Simulation summary

| crystal | case | method | remark | ΔE_seg for the lowest-energy segregation site, bulk TiSi2 substitutional reference (negative = attractive) [eV] |
|---|---|---|---|---|
| As_Si at the (131) twin boundary in C54 TiSi2 | one solute per 0.73 nm² of boundary, lattice parameters ordered a < b < c | DFT (r2SCAN) | not checked against measurements | -0.02 |